## PdTl2Cl6 (space group Fm-3m, no. 225), (111)-oriented surface, slab thickness = 11.2 Å
MACE-MPA-0 (machine-learned potential) results
surface energy γ: 0.1 J m⁻²